With DFT (r2SCAN), we obtain for Ir₃AlSi₃ (P4₁2₁2) a magnetic moment per atom of 0.0 μB/atom.
Calculations on Ho₆Ni₂Ga (Immm) with DFT (r2SCAN) (remark: 4f moments left out) yield a magnetic moment per atom of 0.0 μB/atom.
With r²SCAN+U, we obtain for CaFeScO₄ (P2₁/m) a magnetic moment per atom of 0.0 μB/atom.
Calculations on NaNbO3 (R-3c) with r²SCANh yield a magnetic moment per atom of 0.0 μB/atom.
Calculations on Mg₄As₂Te (Fd-3m) with HSEsol yield a magnetic moment per atom of 0.0 μB/atom.
Calculations on Ga₂PSe (P4₂/m) with r²SCAN+rVV10 yield a magnetic moment per atom of 0.0 μB/atom.
With DFT (r2SCAN), we obtain for Mg6NbO8 (Cmme) a magnetic moment per atom of 0.0 μB/atom.
With DFT (r2SCAN), we obtain for ReRuOs (P2₁/m) a magnetic moment per atom of 0.0 μB/atom.